formula; space group; case; functional; remark; result
iron palladium platinum boride Fe4PdPtB4; P4/m; -; rMS-RPBEl; -; "N(E) within ~0.4 eV of E_F 0.570 states/eV per atom; spin polarization near the Fermi level -28.01 %; maximum site-projected spin moment 2.233 Bohr magnetons"
V-Ru-Co compound V6RuCo; Pm-3; iridium dopant on a cobalt site (Ir_Co), 1 in 4; PBEsol; -; N(E) within ~0.4 eV of E_F 0.884 states/eV per atom
1T-TaS2; P-3m1; Hf substituting for Ta, 1 in 9; LDA; -; N(E) within ~0.4 eV of E_F 0.454 states/eV per atom
Ca-Pd-Au compound CaPd3Au; Imma; neutral palladium vacancy (V_Pd) (next to 2 Au, 1 Ca and 6 Pd), 30-atom cell; HISS; -; N(E) within ~0.4 eV of E_F 0.297 states/eV per atom
Fe-Co compound Fe5Co7; P3m1; manganese dopant on a cobalt site (Mn_Co) (site 7 of 7), 4.76% Mn; PBEsol; doubtful; "N(E) within ~0.4 eV of E_F 1.409 states/eV per atom; spin polarization near the Fermi level -5.25 %; cell spin magnetic moment 24.1 Bohr magnetons; maximum site-projected spin moment 2.067 Bohr magnetons"
Mo3VSe8; P-6m2; -; rVV10; -; "N(E) within ~0.4 eV of E_F 0.175 states/eV per atom; spin polarization near the Fermi level -25.32 %; maximum site-projected spin moment 0.925 Bohr magnetons"
barium indium bismuth phosphide Ba2In2Bi2P; C2/m; antimony dopant on a bismuth site (Sb_Bi), 1 in 8; PBEsol; -; N(E) within ~0.4 eV of E_F 0.318 states/eV per atom
Y3Ni6Al2; Im-3m; Hf substituting for Y, 1 in 12; GAM; -; N(E) within ~0.4 eV of E_F 0.656 states/eV per atom
ScPdZn4; F-43m; -; HSE12s; -; N(E) within ~0.4 eV of E_F 0.507 states/eV per atom
Zn-Ga-Al compound ZnGa3Al12; P4/mmm; neutral aluminum vacancy (V_Al) (site 4 of 5), 32-atom cell; r2SCAN; -; N(E) within ~0.4 eV of E_F 0.381 states/eV per atom
La-Ru-Sn compound LaRuSn3; I4mm; antimony dopant on a tin site (Sb_Sn) (6-fold site), 1 in 15; HSEsol; -; N(E) within ~0.4 eV of E_F 0.315 states/eV per atom
Nb8CN3; P-3m1; O substituting for N (site 2 of 2), 1 in 12; HSE12; -; N(E) within ~0.4 eV of E_F 0.313 states/eV per atom
Mg-Zr-Ir compound Mg2ZrIr3; P2/m; hafnium dopant on a zirconium site (Hf_Zr), 1 in 8; r2SCAN; -; N(E) within ~0.4 eV of E_F 0.289 states/eV per atom
tantalum boride Ta3B4; Immm; vanadium dopant on a tantalum site (12-fold site), 1 in 15; AM05; -; N(E) within ~0.4 eV of E_F 0.293 states/eV per atom
magnesium silver bismuth selenide MgAg5Bi2Se8; P-42m; middle pair; r2SCAN; -; "N(E) within ~0.4 eV of E_F 0.521 states/eV per atom; pair interaction energy E_int (negative values indicate attraction) -0.002 eV"
Ti-Co-Al compound Ti6Co7Al16; Fm-3m; -; WC; -; N(E) within ~0.4 eV of E_F 0.741 states/eV per atom